DFT results

crystal	case	theory	remark	log10 of the reverse rate coefficient in s⁻¹ per surface site at 300 °C, for unit coverages of the reacting species
the reaction Si2H6* → SiH3SiH2* + H* on Mo(110) precovered with 2.7 N(CH3)2 per nm²	1.12 nm² cell	harmonic transition-state theory on optB88-vdW//rev-vdW-DF2	the same calculation in rev-vdW-DF2 missed its lab check on clean surfaces' barriers; the layer rearranges into a higher form than its reference, and a lower one may exist; an adsorbate has partly split; an adsorbed state may be short-lived; no saddle was found on the path; may be too fast, as any rise to the separated fragments isn't counted; a reactant or product has no intact minimum; further bonds break past the saddle	-12.9